Simulation summary

Li4Pd4Ge (I4/mmm) was studied in DFT-r2SCAN, where its ρ_calc equals 7.080 g/cm3, its mean distance to the closest neighbouring atom equals 2.514 Å, its cell length a equals 7.760 Å, its lattice parameter c equals 4.098 Å and its average distance from the Li site to its 12 nearest neighbors equals 2.678 Å.

Within DFT-HSE06, Zn5S2Te3 (Imm2) is found to have a ρ_calc of 5.123 g/cm3, a mean distance to the closest neighbouring atom of 2.467 Å, a cell length a of 4.145 Å, a b of 20.84 Å, a lattice parameter c of 5.808 Å and an average distance from Zn to its 4 nearest neighbors of 2.542 Å.

Within DFT-r2SCAN, Ta2VN3 (Cm) is found to have a ρ_calc of 12.47 g/cm3, a mean distance to the closest neighbouring atom of 2.145 Å, a cell length a of 7.502 Å, a b of 2.892 Å, a lattice parameter c of 5.714 Å and a cell angle beta (conventional cell) of 102.2 °.

Within DFT-r2SCAN, Z phase (TaCrN) is found to have a ρ_calc of 12.40 g/cm3, a mean distance to the closest neighbouring atom of 2.102 Å, a cell length a of 2.995 Å, a lattice parameter c of 7.376 Å and an average first-shell bond length around the Cr site of 2.079 Å.

Within DFT-r2SCAN, NbOsAs (F-43m) is found to have a ρ_calc of 11.09 g/cm3, a mean distance to the closest neighbouring atom of 2.592 Å, a cell length a of 5.986 Å and an average distance from the As site to its 4 nearest neighbors of 2.592 Å.

chalcopyrite ZnSiSb2 was studied in DFT-r2SCAN, where its ρ_calc equals 5.094 g/cm3, its mean distance to the closest neighbouring atom equals 2.605 Å, its cell length a equals 6.064 Å, its lattice parameter c equals 11.95 Å and its average distance from Si to its 4 nearest neighbors equals 2.597 Å.

Within DFT-HSE06, LuSc2InGaN5 (Imm2) is found to have a ρ_calc of 7.407 g/cm3, a mean distance to the closest neighbouring atom of 2.208 Å, a cell length a of 3.207 Å, a b of 4.582 Å, a lattice parameter c of 15.85 Å and an average distance from Sc to its 6 nearest neighbors of 2.265 Å.

Be4MgSe4Te (Imm2) was studied in DFT-r2SCAN, where its ρ_calc equals 4.197 g/cm3, its mean distance to the closest neighbouring atom equals 2.309 Å, its cell length a equals 3.789 Å, its b equals 3.814 Å, its lattice parameter c equals 27.58 Å and its average distance from the Be site to its 4 nearest neighbors equals 2.289 Å.

Within DFT-r2SCAN, Rb2SnCl2Br4 (C2/m) is found to have a ρ_calc of 3.805 g/cm3, a mean distance to the closest neighbouring atom of 2.752 Å, a cell length a of 12.85 Å, a b of 7.527 Å, a lattice parameter c of 7.618 Å and a cell angle beta (conventional cell) of 126.3 °.

Measurements on OsSi2 (orthorhombic, Cmce) find a density of 9.66 g/cm³ (X-ray density, X-ray diffraction). Within DFT-r2SCAN, OsSi2 (Fm-3m) is found to have a ρ_calc of 8.935 g/cm3, a mean distance to the closest neighbouring atom of 2.459 Å, a cell length a of 5.679 Å and an average distance from the Os site to its 8 nearest neighbors of 2.459 Å.

When LaSF (tetragonal PbFCl type, P4/nmm) is measured, the density is 5.54 g/cm³ (298 K, directly measured, not X-ray). Within DFT-r2SCAN, LaSF (P6_3/mmc) is found to have a ρ_calc of 5.355 g/cm3, a mean distance to the closest neighbouring atom of 2.640 Å, a cell length a of 4.175 Å, a lattice parameter c of 7.806 Å and an average distance from the S site to its 12 nearest neighbors of 3.101 Å.

Within DFT-r2SCAN, TiAg3 (I4/mmm) is found to have a ρ_calc of 9.054 g/cm3, a mean distance to the closest neighbouring atom of 2.866 Å and an average distance from Ag to its 12 nearest neighbors of 2.889 Å.

Within DFT-r2SCAN, AuNCO (Cmcm) is found to have a ρ_calc of 6.150 g/cm3, a mean distance to the closest neighbouring atom of 1.405 Å, a cell length a of 3.320 Å, a lattice parameter c of 5.610 Å and an average distance from the Au site to its 6 nearest neighbors of 2.629 Å.

Au2ZnSiSe2S2 (C2) was studied in DFT-PBEsol, where its ρ_calc equals 6.861 g/cm3, its mean distance to the closest neighbouring atom equals 2.295 Å, its cell length a equals 7.945 Å, its b equals 10.87 Å, its lattice parameter c equals 5.404 Å and its cell angle beta (conventional cell) equals 132.6 °.

Within DFT-r2SCAN, Mg2CuSi2 (P4/mbm) is found to have a ρ_calc of 3.403 g/cm3, a mean distance to the closest neighbouring atom of 2.526 Å, a cell length a of 6.215 Å, a lattice parameter c of 4.252 Å and an average distance from the Cu site to its 4 nearest neighbors of 2.411 Å.

CoIrAg (I4mm) was studied in DFT-r2SCAN, where its ρ_calc equals 13.81 g/cm3, its mean distance to the closest neighbouring atom equals 2.585 Å, its cell length a equals 2.759 Å, its lattice parameter c equals 11.34 Å and its average distance from the Ir site to its 12 nearest neighbors equals 2.719 Å.

Hg4S3Te (Pmn2_1) was studied in DFT-r2SCAN, where its ρ_calc equals 7.555 g/cm3, its mean distance to the closest neighbouring atom equals 2.600 Å, its cell length a equals 8.591 Å, its b equals 7.449 Å, its lattice parameter c equals 7.049 Å and its average distance from Te to its 4 nearest neighbors equals 2.817 Å.

HgCdSTe (R3m) was studied in DFT-r2SCAN, where its ρ_calc equals 6.462 g/cm3, its mean distance to the closest neighbouring atom equals 2.628 Å, its cell length a equals 4.407 Å, its lattice parameter c equals 43.32 Å and its average distance from the Cd site to its 4 nearest neighbors equals 2.703 Å.

HfSnS2Se2 (Cm) was studied in r²SCAN+D3(BJ), where its ρ_calc equals 5.847 g/cm3, its mean distance to the closest neighbouring atom equals 2.589 Å, its cell length a equals 13.66 Å, its b equals 3.710 Å, its lattice parameter c equals 6.498 Å and its cell angle beta (conventional cell) equals 116.4 °.

Within DFT-r2SCAN, Au3Sn (Pmmn) is found to have a ρ_calc of 15.42 g/cm3, a mean distance to the closest neighbouring atom of 2.908 Å, a cell length a of 5.133 Å, a b of 5.886 Å, a lattice parameter c of 5.059 Å and an average distance from the Au site to its 12 nearest neighbors of 3.004 Å.

Within DFT-r2SCAN, Cs2Na2OIBr (I4mm) is found to have a ρ_calc of 3.866 g/cm3, a mean distance to the closest neighbouring atom of 2.821 Å, a cell length a of 5.037 Å, a lattice parameter c of 18.10 Å and an average distance from the Na site to its 2 nearest neighbors of 2.519 Å.

Within DFT-r2SCAN, CaRuAl2 (P4/mmm) is found to have a ρ_calc of 4.470 g/cm3, a mean distance to the closest neighbouring atom of 2.715 Å, a cell length a of 3.115 Å, a lattice parameter c of 7.468 Å and an average distance from the Al site to its 5 nearest neighbors of 2.605 Å.

Y3In2Al (P4/mmm) was studied in DFT-r2SCAN, where its ρ_calc equals 5.706 g/cm3, its mean distance to the closest neighbouring atom equals 3.211 Å, its cell length a equals 3.458 Å, its lattice parameter c equals 12.74 Å and its average distance from the Y site to its 12 nearest neighbors equals 3.312 Å.

MgPt6Sn (P4/mmm) was studied in DFT-r2SCAN, where its ρ_calc equals 17.35 g/cm3, its mean distance to the closest neighbouring atom equals 2.785 Å, its cell length a equals 3.973 Å, its lattice parameter c equals 7.963 Å and its average distance from the Sn site to its 12 nearest neighbors equals 2.836 Å.

Within DFT-HSE06, LaAgTe2 (P2_12_12_1) is found to have a ρ_calc of 6.281 g/cm3, a mean distance to the closest neighbouring atom of 2.957 Å, a cell length a of 4.877 Å, a b of 7.237 Å, a lattice parameter c of 15.04 Å and an average distance from La to its 9 nearest neighbors of 3.414 Å.

NaNb3O8 (C2/c) was studied in DFT-HSE06, where its ρ_calc equals 4.871 g/cm3, its mean distance to the closest neighbouring atom equals 1.898 Å, its cell length a equals 9.663 Å, its b equals 11.80 Å, its lattice parameter c equals 5.142 Å and its cell angle beta (conventional cell) equals 91.74 °.

Ba3Ti2O6 (I4/mmm) was studied in DFT-PBEsol, where its ρ_calc equals 5.961 g/cm3, its mean distance to the closest neighbouring atom equals 2.172 Å, its cell length a equals 3.967 Å, its lattice parameter c equals 21.37 Å and its average first-shell bond length around the O site equals 1.975 Å.

Within DFT-r2SCAN, Ta4Re (R-3m) is found to have a ρ_calc of 17.60 g/cm3, a mean distance to the closest neighbouring atom of 2.774 Å, a cell length a of 4.580 Å, a lattice parameter c of 14.18 Å and an average distance from the Re site to its 8 nearest neighbors of 2.785 Å.

MgSnPSb (I212121) was studied in DFT-r2SCAN, where its ρ_calc equals 4.177 g/cm3, its mean distance to the closest neighbouring atom equals 2.625 Å, its cell length a equals 6.114 Å, its b equals 6.284 Å, its lattice parameter c equals 12.24 Å and its average distance from the Sb site to its 4 nearest neighbors equals 2.790 Å.

SrZnAsF (P4/nmm) was studied in DFT-PBEsol, where its ρ_calc equals 5.473 g/cm3, its mean distance to the closest neighbouring atom equals 2.512 Å, its cell length a equals 4.074 Å and its average distance from the Sr site to its 4 nearest neighbors equals 2.469 Å.

Within DFT-PBEsol, LaCuNiP2 (I-4m2) is found to have a ρ_calc of 6.808 g/cm3, a mean distance to the closest neighbouring atom of 2.451 Å, a cell length a of 3.900 Å, a lattice parameter c of 10.36 Å and an average distance from the Cu site to its 4 nearest neighbors of 2.292 Å.

Within DFT-r2SCAN, LaAgAl6 (P4/mmm) is found to have a ρ_calc of 4.170 g/cm3, a mean distance to the closest neighbouring atom of 2.701 Å, a cell length a of 4.469 Å, a lattice parameter c of 8.149 Å and an average distance from the La site to its 16 nearest neighbors of 3.444 Å.